First-principles data

crystal, space group, system, functional, remark, result
decomposition of surface-bound Si₂H₆ to surface-bound SiH₃SiH₂ and H on Ru(0001) with 5.9 coadsorbed Cl atoms per nm², -, surface cell area 1.02 nm², harmonic transition-state theory on optB88-vdW//rev-vdW-DF2, the same calculation in rev-vdW-DF2 missed its lab check on clean surfaces' barriers, "log10 of the reactive sticking probability at 300 °C, assuming no blocking by the layer 0.0"
amorphous InGaO_x (In/Ga = 1/5), -, "O atom (bonded to 1 In and 2 Ga; to 1 In and 3 Ga without the defect; 3.66 Å from the defect) at interstitial H (charge -1; as H on metal; nearest metals Ga at 1.5 Å, Ga at 2.6 Å, Ga at 2.7 Å, In at 2.8 Å and Ga at 3.1 Å)", HSE06 on r2SCAN geometries, such values missed their lab check; a learned potential made the glass; usually not the lowest form at this charge; includes a lasting rearrangement of the glass, ¹⁷O quadrupolar coupling constant C_Q 3.45 MHz
pristine Al(111), -, "band of the symmetric C-H stretch of CH3 bonded to Si (2 modes per cell) at the reacting site after the step SiMe3* → SiMe2* + Me* (earlier: SiMe3(NMe2) dissociates at its bond to NMe2), cell area 1.1 nm²", r2SCAN+rVV10, such values missed their lab check in r2SCAN+rVV10; the product may have lower forms, intensity-weighted centroid of the harmonic frequencies 2989 cm-1; anharmonicity-corrected wavenumber (Morse model) 2858 cm-1; harmonic wavenumber after deuteration (H → D) 2145 cm-1
3C-gallium monophosphide, -, "O-N pair (O_P–N_P), charge 0, spin 1/2, about Cs symmetry, nucleus: Ga with 4 P at 2.36 Å, 3.89 Å from the atom with the most spin, mean of 2 alike", HSE06, -, net spin within the atom's Voronoi cell 0.019 electrons; atomic s spin population ρs (PAW sphere) 0.005 electrons; Np↑ − Np↓ in the atom's PAW sphere 0.008 electrons; d contribution to the site's PAW-sphere spin magnetisation 0.004 electrons
Wulff-shaped particle of rock salt (Fm-3m) ZnO, -, "Δμ(H2O) = -1.5 eV vs. the isolated molecule at 0 K, from bulk and surface energy terms alone", r2SCAN+rVV10, this method missed its lab check; rough under about 2 nm, equivalent sphere diameter below which it is more stable than the wurtzite (P63mc) phase (at that phase's density) 1.9 nm
B diffusion along the Σ9 (114)[1-10] symmetric tilt grain boundary in fcc Rh, -, -, RPBE, the same calculation in r2SCAN missed its lab check, E(substitutional B) − E(most stable B state there) 1.12 eV; relative stability of the B interstitial (energy above the lowest-energy B state there) 0.00 eV
boron monoarsenide (BAs), #216, "[111] tensile test at a constant confining pressure of 4 GPa, other stresses relaxed, stress and strain measured from the hydrostatically compressed state", r2SCAN, -, minimum acoustic wave modulus ρv_min² (15% strain in tension) 27.4 GPa
β-Si3N4(0001) with 6.0 NH2 and 6.0 NH per nm², -, "C atom (in C12H29N3Ta; bonded to N and 3 C) of the adsorbed product of the step N-H* + Ta(NtBu)(NEt2)3 → N-Ta(NtBu)(NEt2)2* + HNEt2, coverage 0.67 per nm²", PBEsol ΔSCF on r2SCAN+rVV10 geometries, "its lab check passed, but had no case like this; the product may have lower forms", "C 1s binding energy (referenced to the vacuum level of the adsorbate-free surface, calibrated to one measured line) 290.22 eV"
Al₃Ni₂, #164, "In dopant on a Ni site (In_Ni), chemical potentials bounded by the elemental phases or spontaneous vacancy formation, competing compounds not considered", RPBE on r2SCAN geometries, not checked against measurements, "In impurity formation energy in the Ni-rich limit, referenced to bulk In 2.89 eV; In impurity formation energy in the Al-rich limit, referenced to bulk In 1.40 eV"
pristine Cu(111) surface, -, "reaction O2 → O* + O* (dissociative adsorption), 0.88 nm² surface cell", r2SCAN+rVV10, this method missed its lab check on barriers, barrier height referenced to the adsorbed state 0.11 eV; TS energy vs. separated reactants -0.97 eV; reverse activation energy 2.44 eV
borophosphosilicate glass with three B and two P to 14 Si (modelled as Si28B6P4O75), -, "reaction Si-O + HBr → Si-Br + H-O of one molecule with one Si-O bond, at one 1.62 Å bond picked for a low transition state, with the attacked Si bonded to 4 O, and the leaving O to 2 Si at an angle of 137° to the bond", r2SCAN+rVV10, this method missed its lab check on reaction energies; the glass is a bond-switching model, "net reaction energy E_rxn (reference: molecule in vacuum and empty glass matrix, negative values favorable) 0.69 eV"
the reaction H2* → 2 H* on Si-terminated tetragonal WSi2(112) precovered with 9.6 Cl per nm², -, 1.24 nm² cell, harmonic transition-state theory on r2SCAN+rVV10//rev-vdW-DF2, "the same calculation in rev-vdW-DF2 missed its lab check on clean surfaces' barriers; the surface itself rearranges; the layer rearranges into a lower form than its reference; the barrier may be far too high, as the path may not begin at the reactant's lowest pose; the saddle has no imaginary mode on a rigid slab; counts from the reactant's rearranged layer; the search may have missed a lower arrangement of the layer; may include a further rebuilding of the surface; DFT didn't follow the whole path", log10 of the backward rate constant in site⁻¹ s⁻¹ at 300 °C and unit coverages 5.5